Formula & Space group & System & Functional & Result \\
\hline
CoNiAl6 & R3m & neutral Al vacancy (site 1 of 6), 32-atom cell & r2SCAN & mean density of states in a window of roughly ±0.4 eV centred on E$_{F}$ 0.530 states/eV per atom; electron spin polarization in an energy window around E$_{F}$ -26.55 %; total spin moment per cell 7.437 μ_B; maximum local spin moment 1.711 μ_B \\
Ti$_{3}$Ir$_{2}$Pd & P4/mmm & - & PBEsol & C$_{33}$ 304.4 GPa; C$_{44}$ 79.48 GPa; Voigt-Reuss-Hill Poisson ratio ν$_{VRH}$ 0.346; aggregate compressional wave velocity V$_{P}$ 5.152 km s⁻¹; polycrystalline transverse sound velocity 2.498 km s⁻¹; Debye temperature from elastic constants 340.5 K \\